Calculated properties

With r2SCAN+rVV10, we obtain for the reaction SiMe3Cl → C3H8ClSi* + H* (by C-H scission; SiMe3Cl = chlorotrimethylsilane) on bare W(110) slab (A = 1.13 nm² per cell) a transition-state Bader charge of the reacting W atom of 0.25 e, a transition-state Bader charge of the reacting C atom of -1.05 e and a transition-state Bader charge of the reacting H atom of -0.14 e.